DFT results

- IrCoAl2 (space group P4/mmm), +1.6% uniaxial strain along [100]: PBE magnetic moment 0.06 μ_B/atom
- HgTe2I (space group Pmma, no. 51): PW91 density of electronic states g(E) within roughly 0.2 eV on either side of the Fermi level 0.424 states/eV per atom
- PtNi5 (space group Cmmm, no. 65), +1% axial strain in the [001] direction: MEAM (force field) strain energy 0.451 meV/atom, σ (uniaxial, tension positive) 1.239 GPa
- berlinite AlPO4, +1.2% shear deformation between [1-100] and [11-20]: PET-OMAD-S (machine-learned potential) strain energy 0.134 meV/atom, shear stress component 0.292 GPa
- CdZnTe2 (space group R3m, no. 160), constrained to the CdCrTe2 lattice: PBEsol computed smallest direct gap 0.717 eV
- Ca2Ni7P4 (space group Pmn21, no. 31): PBE ΔEf -0.76 eV/atom
- PtNiAgCu5 (space group Pmm2, no. 25): PBEsol V/N 12.4 Å3/atom
- Pt2CdZn (space group P4/mmm, no. 123): PBE (remark: without LO-TO splitting) highest Γ-point phonon frequency 200 cm-1